Task: estimate the r2SCAN+D3(BJ) result for monoclinic SnGeSSe3 [Pm].
Answer: energy of mixing ΔE_mix (reference states: Sn2SSe3 and Ge2SSe3, both in space group Pmn21) 20.04 meV atom⁻¹